DFT results

We ran r²SCAN+U on CoF3Tl (No. 221) and found that its maximum atomic magnetic moment μ_max is 2.65 μ_B, its saturation magnetic polarisation J_s is 0.00 T and its energy of the lowest non-ferromagnetic order relative to the ferromagnetic state is -36 meV per magnetic atom.
When CaFe3O5 (No. 63) is calculated with DFT (PBE), the enthalpy of formation is -1.6 eV atom⁻¹.
We ran HSEsol on CdF6Tl4 (No. 12) and found that its atomic volume is 21 Å3/atom.
We ran hybrid DFT (HSE06) on CoSiTe3 (No. 148) and found that its calculated E_g (direct) is 1.42 eV.